DFT results

amorphous phase of In-Ga-Zn-O with 2:1:3 cation stoichiometry, Ga atom (bonded to 4 O at 1.83 to 1.87 Å), undefected host, quenched structure no. 1; HSE06 on r2SCAN geometries (remark: such values missed their lab check; a learned potential made the glass); quadrupole interaction constant C_Q of the ⁷¹Ga nucleus 12.1 MHz
amorphous phase of In-Ga-Zn-O with 1:3:2 cation stoichiometry, Ga atom (bonded to 4 O; 3.30 Å from the defect) at an O vacancy holding one H (charge -1; as H on metal; the missing O was bonded to 3 Ga; nearest metals Ga at 1.4 Å, In at 2.1 Å, Zn at 2.4 Å, Ga at 3.3 Å and Ga at 3.4 Å); HSE06 on r2SCAN geometries (remark: such values missed their lab check; a learned potential made the glass; metals trap two of the electrons, and in HSE06 such forms are almost never as stable as charge +1); quadrupole interaction constant C_Q of the ⁷¹Ga nucleus -14.2 MHz
low-density non-crystalline InGaZnO4 (mass density 5.53 g/cm³), Ga atom (bonded to 4 O; 3.38 Å from the defect) at an O vacancy holding two H (charge 0; as two H on metals; the missing O was bonded to 1 Ga and 2 Zn; nearest metals Zn at 1.7 Å, Ga at 2.2 Å, Zn at 2.6 Å, Zn at 3.3 Å and Ga at 3.7 Å); HSE06 on r2SCAN geometries (remark: such values missed their lab check; a learned potential made the glass; includes a lasting rearrangement of the glass; the sign means little, as η is near 1); quadrupole interaction constant C_Q of the ⁷¹Ga nucleus 17.6 MHz
amorphous In-Ga-Zn oxide (In:Ga:Zn = 1:2:1), Ga atom (bonded to 4 O; 3.92 Å from the defect) at interstitial H (charge +1; as a hydroxyl; nearest metals Ga at 2.4 Å, In at 2.6 Å, In at 2.7 Å, In at 2.9 Å and In at 3.0 Å); r2SCAN (remark: such values missed their lab check; a learned potential made the glass); quadrupole interaction constant C_Q of the ⁷¹Ga nucleus -10.4 MHz; quadrupolar asymmetry 0.84
amorphous ternary oxide containing gallium and zinc in a mole ratio of 1 to 1, Ga atom (bonded to 4 O; 3.53 Å from the defect) at interstitial H (charge -1; as a hydroxyl; nearest metals Zn at 2.3 Å, Ga at 2.3 Å, Ga at 2.5 Å, Ga at 3.2 Å and Zn at 3.3 Å); LAK on r2SCAN geometries (remark: such values missed their lab check; a learned potential made the glass; it may ionize in a larger cell; metals trap two of the electrons, and in HSE06 such forms are almost never as stable as charge +1; includes a lasting rearrangement of the glass); quadrupole interaction constant C_Q of the ⁷¹Ga nucleus -14.0 MHz
amorphous Ga2O3, Ga atom (bonded to 4 O; 3.61 Å from the defect) at interstitial H (charge +1; as a hydroxyl; nearest metals Ga at 2.4 Å, Ga at 2.5 Å, Ga at 2.5 Å, Ga at 2.7 Å and Ga at 2.8 Å); r2SCAN (remark: such values missed their lab check; a learned potential made the glass); quadrupole interaction constant C_Q of the ⁷¹Ga nucleus -28.5 MHz; quadrupolar asymmetry 0.40
amorphous In-Ga oxide (In:Ga = 1:5), Ga atom (bonded to 4 O; to 5 O without the defect; 3.90 Å from the defect) at interstitial H (charge +1; as a hydroxyl; nearest metals In at 2.4 Å, Ga at 2.5 Å, In at 2.6 Å, Ga at 3.0 Å and Ga at 3.4 Å); r2SCAN (remark: such values missed their lab check; a learned potential made the glass); quadrupole interaction constant C_Q of the ⁷¹Ga nucleus 16.0 MHz; quadrupolar asymmetry 0.88
amorphous phase of In-Ga-Zn-O with 2:2:1 cation stoichiometry, Ga atom (bonded to 5 O; 3.49 Å from the defect) at interstitial H (charge -1; as a hydroxyl; nearest metals In at 2.5 Å, Zn at 2.5 Å, In at 2.9 Å, Zn at 3.0 Å and In at 3.2 Å); HSE06 on r2SCAN geometries (remark: such values missed their lab check; a learned potential made the glass; metals trap two of the electrons, and in HSE06 such forms are almost never as stable as charge +1; includes a lasting rearrangement of the glass); quadrupole interaction constant C_Q of the ⁷¹Ga nucleus 11.6 MHz
amorphous ternary oxide containing gallium and zinc in a mole ratio of 1 to 2, Ga atom (bonded to 4 O; 3.45 Å from the defect) at interstitial H (charge -1; as H on metal; nearest metals Ga at 1.5 Å, Zn at 2.2 Å, Zn at 2.3 Å, Zn at 2.9 Å and Zn at 3.4 Å); r2SCAN (remark: such values missed their lab check; a learned potential made the glass; usually not the lowest form at this charge); quadrupole interaction constant C_Q of the ⁷¹Ga nucleus 23.6 MHz; quadrupolar asymmetry 0.34
amorphous ternary oxide containing indium and gallium in a mole ratio of 1 to 1, Ga atom (bonded to 4 O at 1.82 to 1.95 Å), undefected host, quenched structure no. 1; r2SCAN (remark: such values missed their lab check; a learned potential made the glass); quadrupole interaction constant C_Q of the ⁷¹Ga nucleus -25.1 MHz; quadrupolar asymmetry 0.77
amorphous phase of In-Ga-Zn-O with 2:1:1 cation stoichiometry, Ga atom (bonded to 4 O at 1.83 to 1.89 Å) (the 2nd highest in coupling of 3 such), undefected host, quenched structure no. 6; HSE06 on r2SCAN geometries (remark: such values missed their lab check; a learned potential made the glass); quadrupole interaction constant C_Q of the ⁷¹Ga nucleus 16.1 MHz
amorphous Ga-Zn oxide (Ga:Zn = 1:5), Ga atom (bonded to 4 O at 1.83 to 1.89 Å) (the higher in coupling of 2 such), defect-free, quenched sample 2; r2SCAN (remark: such values missed their lab check; a learned potential made the glass); quadrupole interaction constant C_Q of the ⁷¹Ga nucleus 21.0 MHz; quadrupolar asymmetry 0.41
amorphous phase of In-Ga-Zn-O with 4:1:1 cation stoichiometry, Ga atom (with a share of the trapped electrons; neighbours O at 1.85, 1.87 and 1.90 Å; nearest metal In at 2.79 Å; 1.66 Å from the defect) at an O vacancy holding one H (charge -1; as H on metal; the missing O was bonded to 4 In; nearest metals Ga at 1.7 Å, In at 1.7 Å, In at 1.8 Å, In at 3.2 Å and Zn at 3.6 Å); HSE06 on r2SCAN geometries (remark: such values missed their lab check; a learned potential made the glass; it may ionize in a larger cell; metals trap two of the electrons, and in HSE06 such forms are almost never as stable as charge +1; the sign means little, as η is near 1); quadrupole interaction constant C_Q of the ⁷¹Ga nucleus 10.1 MHz; quadrupolar asymmetry 0.91
amorphous ternary oxide containing indium and gallium in a mole ratio of 2 to 1, Ga atom (with a share of the trapped electrons; neighbours O at 1.86, 1.89 and 1.90 Å; nearest metal In at 2.64 Å; 2.92 Å from the defect) at an O vacancy holding one H (charge -1; as H on metal; the missing O was bonded to 2 In and 1 Ga; nearest metals In at 1.8 Å, In at 2.2 Å, Ga at 2.9 Å, Ga at 3.2 Å and Ga at 3.2 Å); LAK on r2SCAN geometries (remark: such values missed their lab check; a learned potential made the glass; it may ionize in a larger cell; metals trap two of the electrons, and in HSE06 such forms are almost never as stable as charge +1); quadrupole interaction constant C_Q of the ⁷¹Ga nucleus -9.9 MHz; quadrupolar asymmetry 0.48
amorphous ternary oxide containing indium and gallium in a mole ratio of 1 to 2, Ga atom (bonded to 5 O; 3.48 Å from the defect) at an O vacancy (charge +2; the missing O was bonded to 1 In and 2 Ga; nearest metals Ga at 1.7 Å, Ga at 1.9 Å, In at 2.2 Å, In at 3.2 Å and Ga at 3.5 Å); r2SCAN (remark: such values missed their lab check; a learned potential made the glass; the sign means little, as η is near 1); quadrupole interaction constant C_Q of the ⁷¹Ga nucleus -8.0 MHz; quadrupolar asymmetry 0.93
amorphous phase of In-Ga-Zn-O with 1:4:1 cation stoichiometry, Ga atom (bonded to 4 O; 3.35 Å from the defect) at an O vacancy holding two H (charge 0; as two H on metals; the missing O was bonded to 1 In and 2 Ga; nearest metals Ga at 2.1 Å, Ga at 2.4 Å, In at 2.5 Å, Ga at 2.9 Å and Ga at 3.3 Å); LAK on r2SCAN geometries (remark: such values missed their lab check; a learned potential made the glass; the sign means little, as η is near 1); quadrupole interaction constant C_Q of the ⁷¹Ga nucleus -18.0 MHz